DFT results

ωB97M-V without VV10//ωB97X-D3(BJ) gives gaseous PO2F (name: fluorodioxophosphorus) (remark: not checked against measurements) an isotropic static electronic polarizability of 4.07 Å³.

ωB97M-V without VV10//ωB97X-D3(BJ) predicts that gaseous Ru(allyl)(cod) (name: (allyl)(1,5-cyclooctadiene)ruthenium) (remark: not checked against measurements) has an isotropic static electronic polarizability of 24.2 Å³.

ωB97M-V without VV10//ωB97X-D3(BJ) predicts that gaseous IrCp(C2H4)2 (name: (cyclopentadienyl)bis(ethylene)iridium) (remark: not checked against measurements) has an isotropic static electronic polarizability of 20.1 Å³.

ωB97M-V without VV10//ωB97X-D3(BJ) gives gaseous ZrBr2 (name: zirconium dibromide) (remark: not checked against measurements) an isotropic static electronic polarizability of 15.8 Å³.

ωB97M-V without VV10//ωB97X-D3(BJ) gives gaseous GaMe2(OH2) (name: aquadimethylgallium) (remark: not checked against measurements) an isotropic static electronic polarizability of 12.0 Å³.

ωB97M-V without VV10//ωB97X-D3(BJ) gives gaseous SnF4(py) (name: tetrafluoro(pyridine)tin) (remark: not checked against measurements) an isotropic static electronic polarizability of 14.4 Å³.

ωB97M-V without VV10//ωB97X-D3(BJ) predicts that gaseous ReS (name: rhenium monosulfide) (remark: not checked against measurements; a ground state's spin is unsure) has an isotropic static electronic polarizability of 10.6 Å³.

ωB97M-V without VV10//ωB97X-D3(BJ) predicts that gaseous HfF4(NMe3) (name: tetrafluoro(trimethylamine)hafnium) (remark: not checked against measurements) has an isotropic static electronic polarizability of 12.1 Å³.

ωB97M-V without VV10//ωB97X-D3(BJ) predicts that gaseous WCp(CO)2(NO) (name: dicarbonyl(cyclopentadienyl)(nitrosyl)tungsten) (remark: not checked against measurements) has an isotropic static electronic polarizability of 20.7 Å³.

ωB97M-V without VV10//ωB97X-D3(BJ) predicts that gaseous BFI (name: fluoroiodoboron) (remark: not checked against measurements) has an isotropic static electronic polarizability of 7.89 Å³.

ωB97M-V without VV10//ωB97X-D3(BJ) predicts that gaseous Hf(vinyl)Cl3 (name: trichloro(vinyl)hafnium) (remark: not checked against measurements) has an isotropic static electronic polarizability of 15.8 Å³.

ωB97M-V without VV10//ωB97X-D3(BJ) gives gaseous Zr(OH) (name: hydroxozirconium) (remark: not checked against measurements) an isotropic static electronic polarizability of 17.5 Å³.

ωB97M-V without VV10//ωB97X-D3(BJ) gives gaseous SiH2(CO) (name: carbonyldihydridosilicon) (remark: not checked against measurements) an isotropic static electronic polarizability of 7.90 Å³.

ωB97M-V without VV10//ωB97X-D3(BJ) gives gaseous HfCpF3 (name: (cyclopentadienyl)trifluorohafnium) (remark: not checked against measurements) an isotropic static electronic polarizability of 12.5 Å³.

ωB97M-V without VV10//ωB97X-D3(BJ) predicts that gaseous SiF2I2 (name: difluorodiiodosilane) (remark: not checked against measurements) has an isotropic static electronic polarizability of 13.5 Å³.

ωB97M-V without VV10//ωB97X-D3(BJ) gives gaseous Nb(NEt2) (name: (diethylamido)niobium) (remark: not checked against measurements) an isotropic static electronic polarizability of 22.9 Å³.

ωB97M-V without VV10//ωB97X-D3(BJ) gives gaseous Ir(iPr-amd) (name: (N,N'-diisopropylacetamidinato)iridium) (remark: not checked against measurements) an isotropic static electronic polarizability of 24.4 Å³.

ωB97M-V without VV10//ωB97X-D3(BJ) gives gaseous Cu(OH)2 (name: dihydroxocopper) (remark: not checked against measurements) an isotropic static electronic polarizability of 6.39 Å³.

ωB97M-V without VV10//ωB97X-D3(BJ) gives gaseous AlMe(OH2) (name: aqua(methyl)aluminium) (remark: not checked against measurements) an isotropic static electronic polarizability of 11.7 Å³.

ωB97M-V without VV10//ωB97X-D3(BJ) gives gaseous InMe2(PH3) (name: dimethyl(phosphine)indium) (remark: not checked against measurements) an isotropic static electronic polarizability of 16.9 Å³.

ωB97M-V without VV10//ωB97X-D3(BJ) predicts that gaseous VOF3 (name: trifluorooxovanadium) (remark: not checked against measurements) has an isotropic static electronic polarizability of 5.27 Å³.

ωB97M-V without VV10//ωB97X-D3(BJ) gives gaseous SnS (name: tin monosulfide) (remark: not checked against measurements) an isotropic static electronic polarizability of 9.53 Å³.

ωB97M-V without VV10//ωB97X-D3(BJ) gives gaseous MgHEt (name: ethylhydridomagnesium) (remark: not checked against measurements) an isotropic static electronic polarizability of 8.62 Å³.

ωB97M-V without VV10//ωB97X-D3(BJ) predicts that gaseous CoClBr (name: bromochlorocobalt) (remark: not checked against measurements) has an isotropic static electronic polarizability of 9.48 Å³.

ωB97M-V without VV10//ωB97X-D3(BJ) predicts that gaseous AlH(OH) (name: hydrido(hydroxo)aluminium) (remark: not checked against measurements) has an isotropic static electronic polarizability of 6.56 Å³.

ωB97M-V without VV10//ωB97X-D3(BJ) gives gaseous TiF4(thf) (name: tetrafluoro(tetrahydrofuran)titanium) (remark: not checked against measurements) an isotropic static electronic polarizability of 12.5 Å³.

ωB97M-V without VV10//ωB97X-D3(BJ) predicts that gaseous Ga(OH) (name: hydroxogallium) (remark: not checked against measurements) has an isotropic static electronic polarizability of 5.81 Å³.

ωB97M-V without VV10//ωB97X-D3(BJ) gives gaseous B(OiPr)3 (name: triisopropoxyborane) (remark: not checked against measurements) an isotropic static electronic polarizability of 20.7 Å³.

ωB97M-V without VV10//ωB97X-D3(BJ) gives gaseous BiH2 (name: bismuth dihydride) (remark: not checked against measurements) an isotropic static electronic polarizability of 7.54 Å³.

ωB97M-V without VV10//ωB97X-D3(BJ) gives gaseous CuH2 (name: copper dihydride) (remark: not checked against measurements) an isotropic static electronic polarizability of 5.31 Å³.

ωB97M-V without VV10//ωB97X-D3(BJ) predicts that gaseous GeS (name: germanium monosulfide) (remark: not checked against measurements) has an isotropic static electronic polarizability of 7.72 Å³.

ωB97M-V without VV10//ωB97X-D3(BJ) gives gaseous GaMe(SH) (name: methyl(sulfanyl)gallium) (remark: not checked against measurements) an isotropic static electronic polarizability of 10.9 Å³.